Computed values

ClLaTe (No. 129), at T = 600 K by r²SCAN+rVV10 -> lattice thermal conductivity within one 100 nm grain (a) 2.0 W/(m K), lattice thermal conductivity within one 100 nm grain (b) 2.0 W/(m K), lattice thermal conductivity within one 100 nm grain (c) 1.4 W/(m K)
Ag2SiSnTe4 (No. 42), at T = 300 K by r²SCAN+rVV10 -> lattice thermal conductivity within one 100 nm grain (a) 0.45 W/(m K), lattice thermal conductivity within one 100 nm grain (b) 0.64 W/(m K), lattice thermal conductivity within one 100 nm grain (c) 0.28 W/(m K)
GeMnSe4 (No. 10), at T = 300 K by r²SCAN+rVV10 (remark: metallic, and in good metals electrons carry most of the heat; the lattice part leaves out scattering by electrons, so may be too high) -> lattice thermal conductivity within one 100 nm grain (a) 8.2 W/(m K), lattice thermal conductivity within one 100 nm grain (b) 9.3 W/(m K), lattice thermal conductivity within one 100 nm grain (c) 1.6 W/(m K)
AsS2 (No. 5), at T = 300 K by r²SCAN+rVV10 -> lattice thermal conductivity within one 100 nm grain (a) 1.8 W/(m K), lattice thermal conductivity within one 100 nm grain (b) 1.2 W/(m K), lattice thermal conductivity within one 100 nm grain (c) 0.76 W/(m K)
KSmF4 (Pnma), at 300 K by r2SCAN meta-GGA -> lattice thermal conductivity within one 100 nm grain (a) 2.1 W/(m K), lattice thermal conductivity within one 100 nm grain (b) 3.6 W/(m K), lattice thermal conductivity within one 100 nm grain (c) 1.2 W/(m K)
SrCaMgAsP (Cmc21), at 300 K by r²SCAN+rVV10 -> lattice thermal conductivity within one 100 nm grain (a) 2.6 W/(m K), lattice thermal conductivity within one 100 nm grain (b) 1.4 W/(m K), lattice thermal conductivity within one 100 nm grain (c) 2.0 W/(m K)
α-Na2S2, at T = 300 K by r2SCAN meta-GGA -> lattice thermal conductivity within one 100 nm grain (a) 1.6 W/(m K), lattice thermal conductivity within one 100 nm grain (b) 1.6 W/(m K), lattice thermal conductivity within one 100 nm grain (c) 1.7 W/(m K)
LiBa2AlS4 (P21/m), at 300 K by r²SCAN+rVV10 -> lattice thermal conductivity within one 100 nm grain (a) 0.85 W/(m K), lattice thermal conductivity within one 100 nm grain (b) 1.1 W/(m K), lattice thermal conductivity within one 100 nm grain (c) 1.1 W/(m K)
HfPN3 (C2/c), at 600 K by r2SCAN meta-GGA -> lattice thermal conductivity within one 100 nm grain (a) 2.7 W/(m K), lattice thermal conductivity within one 100 nm grain (b) 2.4 W/(m K), lattice thermal conductivity within one 100 nm grain (c) 5.2 W/(m K)
BiGeO6Sb (No. 149), at T = 300 K by r2SCAN meta-GGA -> lattice thermal conductivity within one 100 nm grain (a) 5.2 W/(m K), lattice thermal conductivity within one 100 nm grain (b) 5.2 W/(m K), lattice thermal conductivity within one 100 nm grain (c) 3.6 W/(m K)
titanium vanadium oxide (TiV2O6) (No. 8), at T = 600 K by r²SCAN+U -> lattice thermal conductivity within one 100 nm grain (a) 2.5 W/(m K), lattice thermal conductivity within one 100 nm grain (b) 4.1 W/(m K), lattice thermal conductivity within one 100 nm grain (c) 3.7 W/(m K)
Na5Nd4Si4O16F (I-4), at 300 K by r2SCAN meta-GGA -> lattice thermal conductivity within one 100 nm grain (a) 0.87 W/(m K), lattice thermal conductivity within one 100 nm grain (b) 0.87 W/(m K), lattice thermal conductivity within one 100 nm grain (c) 1.1 W/(m K)
InP4N7 (Pmn21), at 300 K by r2SCAN meta-GGA -> lattice thermal conductivity within one 100 nm grain (a) 4.1 W/(m K), lattice thermal conductivity within one 100 nm grain (b) 7.0 W/(m K), lattice thermal conductivity within one 100 nm grain (c) 6.4 W/(m K)
CrAsTe (Pca21), at 300 K by r2SCAN meta-GGA -> lattice thermal conductivity within one 100 nm grain (a) 6.5 W/(m K), lattice thermal conductivity within one 100 nm grain (b) 6.0 W/(m K), lattice thermal conductivity within one 100 nm grain (c) 6.8 W/(m K)
manganese uranium oxide (MnUO4) (No. 74), at T = 600 K by r²SCAN+U -> lattice thermal conductivity within one 100 nm grain (a) 3.3 W/(m K), lattice thermal conductivity within one 100 nm grain (b) 3.6 W/(m K), lattice thermal conductivity within one 100 nm grain (c) 2.2 W/(m K)
yttrium bismuth sulfide (YBiS3) (No. 11), at T = 300 K by r²SCAN+rVV10 -> lattice thermal conductivity within one 100 nm grain (a) 2.0 W/(m K), lattice thermal conductivity within one 100 nm grain (b) 4.1 W/(m K), lattice thermal conductivity within one 100 nm grain (c) 0.49 W/(m K)
AsClCo2O4 (No. 11), at T = 600 K by r²SCAN+U -> lattice thermal conductivity within one 100 nm grain (a) 1.8 W/(m K), lattice thermal conductivity within one 100 nm grain (b) 2.1 W/(m K), lattice thermal conductivity within one 100 nm grain (c) 1.2 W/(m K)
La2O8S2Ta3 (No. 58), at T = 600 K by r2SCAN meta-GGA -> lattice thermal conductivity within one 100 nm grain (a) 1.9 W/(m K), lattice thermal conductivity within one 100 nm grain (b) 1.4 W/(m K), lattice thermal conductivity within one 100 nm grain (c) 3.0 W/(m K)
AgGeTeO6 (C2/c), at 600 K by r2SCAN meta-GGA -> lattice thermal conductivity within one 100 nm grain (a) 4.4 W/(m K), lattice thermal conductivity within one 100 nm grain (b) 4.5 W/(m K), lattice thermal conductivity within one 100 nm grain (c) 1.7 W/(m K)
Mg4ZnO5 (C2/m), at 600 K by r2SCAN meta-GGA -> lattice thermal conductivity within one 100 nm grain (a) 5.5 W/(m K), lattice thermal conductivity within one 100 nm grain (b) 7.2 W/(m K), lattice thermal conductivity within one 100 nm grain (c) 4.9 W/(m K)
Bi2CuIrO8 (Cmmm), at 300 K by r2SCAN meta-GGA (remark: metallic, and in good metals electrons carry most of the heat; the lattice part leaves out scattering by electrons, so may be too high) -> lattice thermal conductivity within one 100 nm grain (a) 4.9 W/(m K), lattice thermal conductivity within one 100 nm grain (b) 5.2 W/(m K), lattice thermal conductivity within one 100 nm grain (c) 4.1 W/(m K)
La2SiO4(CO3) (P-1), at 300 K by r2SCAN meta-GGA -> lattice thermal conductivity within one 100 nm grain (a) 2.1 W/(m K), lattice thermal conductivity within one 100 nm grain (b) 1.9 W/(m K), lattice thermal conductivity within one 100 nm grain (c) 1.7 W/(m K)
B4BiCr3O12 (No. 155), at T = 300 K by r²SCAN+U -> lattice thermal conductivity within one 100 nm grain (a) 6.3 W/(m K), lattice thermal conductivity within one 100 nm grain (b) 6.3 W/(m K), lattice thermal conductivity within one 100 nm grain (c) 6.5 W/(m K)
thallium cadmium tin telluride (Tl2CdSnTe4) (No. 121), at T = 300 K by r²SCAN+rVV10 -> lattice thermal conductivity within one 100 nm grain (a) 0.22 W/(m K), lattice thermal conductivity within one 100 nm grain (b) 0.22 W/(m K), lattice thermal conductivity within one 100 nm grain (c) 0.55 W/(m K)